DFT results

Calculations on a SnS-type SnGeSSe monolayer with Ge and Se on top and Sn and S on the bottom (uniform polarization reversal at fixed lattice) with DFT-LDA (remark: not checked against measurements) yield a switching energy barrier of 12.86 meV per 4-atom cell.
Calculations on Janus monolayer PbGeTe<sub>2</sub> of SnS type with Ge–Te in the top sublayer and Pb–Te in the bottom sublayer (uniform polarization reversal at fixed lattice) with r²SCAN+rVV10 (remark: not checked against measurements) yield a switching energy barrier of 92.77 meV per 4-atom cell.